First-principles data

| crystal | space group | system | theory | density of states N(E) averaged over approximately EF ± 0.4 eV [states/eV per atom] |
|---|---|---|---|---|
| NbPt4Se8Te2 | P3m1 | +1.6% isotropic strain within the (0001) plane | rMS-RPBEl | 0.342 |